DFT results

CrW3C2N2 in #156 | r2SCAN | B0 384 GPa
cesium hexafluoroaurate (CsAuF6) in #148 | PET-MAD-S 1.6 (machine-learned potential) | formation energy per atom -1.73 eV atom⁻¹